formula	space group	method	electron DOS effective mass [m_e]	NC (300 K) [cm^-3]	energy separation to the next conduction band [eV]	effective mass of a hole (m*h) [m_e]	valence-band density-of-states effective mass [m_e]	NV (300 K) [cm^-3]
monoclinic SrSi(PO4)2	C2/m, #12	r²SCAN	0.51	9.1e+18	1.53	2.0	5.0	2.8e+20